DFT results

crystal; system; theory; remark; result
HfI₄ + SiHCl → Hf(SiHClI)I₃ (insertion, gas phase); -; ωB97X-D3(BJ); the bond is only partly broken in the product; "Hirshfeld partial charge on Hf in the reaction product 0.32 e; Hirshfeld partial charge on Si in the reaction product 0.15 e"
the gas-phase reaction Hf(MeCp)2(CH3)2 + Si(O)(OSiH3)2 → Hf(OSi(OSiH3)2(cyclo[C(CH3)CHCHCHCH]))(MeCp)(CH3)2; "second reactant: a molecular model of a silanone, which is an Si=O; surface modeled: silica"; ωB97X-D3(BJ); -; "Hirshfeld partial charge on Hf in the reaction product 0.67 e; product Hirshfeld net charge on the reaction-site Si 0.54 e"